DFT results

polar orthorhombic HfO2 (space group Pca2_1) with 9.38% of the cations replaced by Al and 9.38% by V, fully relaxed, one Hf26Al3V3O64 SQS, uniform switching through the tetragonal P4_2/nmc structure | HSE06 on r2SCAN+rVV10 geometries (remark: not checked against measurements; the tetragonal structure is distorted; the reversed state isn't stable) | ΔE‡ to reach the t phase: 4.5 meV per formula unit